DFT results

CaCu4As2 (No. 166) by HSE06 → density of electronic states g(E) within roughly 0.2 eV on either side of the Fermi level 0.116 states/eV per atom
ordered SrLuCuSe1.5S1.5 (No. 8), ε_[010] = -1.5%, uniaxial by HSE06 → theoretical band gap 1.96 eV
ordered Ga0.25Al0.75 (No. 12) by BEEF-vdW → density of electronic states g(E) within roughly 0.2 eV on either side of the Fermi level 0.406 states/eV per atom, avg. Fermi velocity vF 12.36 10⁵ m/s
Y2RuZn (P4/mmm) by HSE06 → bulk modulus B0 82 GPa
Ta4SiCN2 (No. 25) by HISS → theoretical band gap 0.00 eV
gamma-H4NBr (No. 129), under uniaxial strain of +1.5% in the [100] direction, other dimensions fixed by rVV10 → lowest zone-center optical phonon frequency (negative if imaginary) 72.69 cm⁻¹
Ba4Pt2ZnCuSb4 (No. 44), ε_[001] = -2%, uniaxial by r2SCAN → length of lattice vector a 4.660 angstrom, cell parameter along the b axis 19.66 angstrom, length of lattice vector c 7.819 angstrom, ρ 7.212 g/cm^3, nearest-neighbor distance averaged over all atoms 2.897 angstrom, minimum first-shell distance around Sb 2.604 angstrom
ordered Mg0.5Cd0.25Hg0.25Se (No. 121) by PBEsol → atomic volume 27.3 Å^3/atom